compound, symmetry, case, functional, remark, result, experiment
MgNiFe4O8, R3m, -, DFT-PBEsol, "doubtful: the cells may be in different spin or electronic states, so their differences needn't come from the stated change", density of states within about 0.4 eV of the Fermi level 0.640 states/eV per atom; spin polarisation near the Fermi level -94.09 %; largest spin moment on one atom 3.369 μB, -
ordered W0.25Mo0.75N, P-6m2, -, DFT-PBE, -, density of states within about 0.4 eV of the Fermi level 0.383 states/eV per atom, -
HfTi7Si7Ge, Pm, -, DFT-PBE, -, density of states within about 0.4 eV of the Fermi level 0.408 states/eV per atom, -
Hf3SnSe8, C2/m, -, DFT-PBE, -, density of states within about 0.4 eV of the Fermi level 0.237 states/eV per atom, -
Pt4Ni2CuAgAl8, Imm2, "under biaxial strain of +3% in the (001) plane, other dimensions fixed", DFT-PBE, -, "density of states within about 0.4 eV of the Fermi level 0.305 states/eV per atom; mean in-plane stress, positive in tension 8.286 GPa", -
IrCu3Al8, C222, (001) plane strained biaxially by +1%, SCAN, -, density of states within about 0.4 eV of the Fermi level 0.374 states/eV per atom, -
Ta3WC4, P2/m, -, DFT-PBE, -, density of states within about 0.4 eV of the Fermi level 0.336 states/eV per atom; energy relative to the C2/c order 1.536 meV/atom, -
HfWTi2O8, Pmm2, (001) plane strained biaxially by -1.5%, DFT (LDA), -, density of states within about 0.4 eV of the Fermi level 0.135 states/eV per atom, -
WRu2IrO8, Imm2, at 10 GPa, DFT (LDA), -, density of states within about 0.4 eV of the Fermi level 0.410 states/eV per atom, -
Pb4AlGa3Si4H4, P3m1, -, DFT-PBEsol, -, density of states within about 0.4 eV of the Fermi level 0.186 states/eV per atom, -
Ag11CuSn4, Fmm2, -3% biaxial strain in the (010) plane, DFT-PBE, -, "density of states within about 0.4 eV of the Fermi level 0.265 states/eV per atom; mean in-plane stress, positive in tension -3.031 GPa", -
W3ZrS4Se4, P-6m2, (0001) plane strained biaxially by -2.4%, optB88-vdW, -, "density of states within about 0.4 eV of the Fermi level 0.273 states/eV per atom; energy relative to the unstrained cell 14.20 meV/atom; mean in-plane stress, positive in tension -4.712 GPa", -
SnSi5C4Ge2, P3m1, -, optB86b-vdW, -, density of states within about 0.4 eV of the Fermi level 0.205 states/eV per atom, -
Nb3W3C2N4, Cm, -, DFT-PBE, -, density of states within about 0.4 eV of the Fermi level 0.189 states/eV per atom, -
W2MoS6O3, Cmmm, -, DFT (LDA), -, density of states within about 0.4 eV of the Fermi level 0.314 states/eV per atom, -
manganic phosphate, Cmcm, (001) plane strained biaxially by +2%, DFT-PBE, -, "density of states within about 0.4 eV of the Fermi level 0.138 states/eV per atom; spin polarisation near the Fermi level 99.92 %; largest spin moment on one atom 3.682 μB; energy relative to the unstrained cell 5.807 meV/atom; mean in-plane stress, positive in tension 4.422 GPa", -
Fe5SnN6, C2/m, -, DFT-PBEsol, -, density of states within about 0.4 eV of the Fermi level 0.899 states/eV per atom; spin polarisation near the Fermi level -56.14 %; largest spin moment on one atom 2.974 μB, -
Nb3VO8, Cmmm, -3% uniaxial strain along [010], DFT-r2SCAN, not the ground state, "density of states within about 0.4 eV of the Fermi level 0.296 states/eV per atom; spin polarisation near the Fermi level 69.67 %; energy relative to the unstrained cell 13.26 meV/atom; uniaxial stress, positive in tension -12.35 GPa", -
ZrTaAlC, P63mc, -, optB88-vdW, -, density of states within about 0.4 eV of the Fermi level 0.337 states/eV per atom, -
TaNbW2Se8, P-6m2, -, DFT (LDA), -, density of states within about 0.4 eV of the Fermi level 0.374 states/eV per atom, -
PbSi11, P3m1, -, DFT-PBE, -, density of states within about 0.4 eV of the Fermi level 0.120 states/eV per atom, -
VTaGe4, Pmc21, -, DFT-PBE, -, density of states within about 0.4 eV of the Fermi level 0.575 states/eV per atom, -
iron, I4/mmm, -, DFT-r2SCAN, -, density of states within about 0.4 eV of the Fermi level 1.111 states/eV per atom; largest spin moment on one atom 2.511 μB, "Fe (γ (fcc)): ordered moment 0.7 μB (for Fe, precipitates in fcc copper, 1.5-4.6 K, neutron diffraction)"
Hf3Mo2CrN6, P3m1, "+2% uniaxial strain along [11-20], other dimensions held", DFT-PBEsol, not the ground state, "density of states within about 0.4 eV of the Fermi level 0.422 states/eV per atom; spin polarisation near the Fermi level 5.88 %; largest spin moment on one atom 1.733 μB; energy relative to the unstrained cell 5.731 meV/atom; uniaxial stress, positive in tension 8.587 GPa", -
WMo2N3, P63/mmc, "under biaxial strain of -2.4% in the (0001) plane, other dimensions fixed", WC, -, density of states within about 0.4 eV of the Fermi level 0.439 states/eV per atom, -
Nb3WNi4Si4, Pm, -, DFT-r2SCAN, -, density of states within about 0.4 eV of the Fermi level 0.526 states/eV per atom, -
Fe2Co21B6, Fm-3m, -, DFT-PBEsol, -, density of states within about 0.4 eV of the Fermi level 1.073 states/eV per atom; spin polarisation near the Fermi level -49.51 %; largest spin moment on one atom 2.811 μB, -
W3ReS8, P-6m2, -, r²SCAN+rVV10, -, density of states within about 0.4 eV of the Fermi level 0.237 states/eV per atom, -
Ga3Al3N3As2P, P31m, (0001) plane strained biaxially by -1.2%, DFT-PBEsol, -, "density of states within about 0.4 eV of the Fermi level 0.127 states/eV per atom; energy relative to the unstrained cell 3.234 meV/atom; mean in-plane stress, positive in tension -2.424 GPa", -
Nb3TiO8, C2/m, -3% biaxial strain in the (001) plane, DFT-PBE, -, "density of states within about 0.4 eV of the Fermi level 0.477 states/eV per atom; spin polarisation near the Fermi level 2.58 %; energy relative to the unstrained cell 16.55 meV/atom; mean in-plane stress, positive in tension -7.420 GPa", -
Lu4PdCd, F-43m, -, BLYP, -, density of states within about 0.4 eV of the Fermi level 0.864 states/eV per atom, -
ordered Hf0.25Ti1.75N, Imm2, -, DFT-PBEsol, -, density of states within about 0.4 eV of the Fermi level 0.499 states/eV per atom, -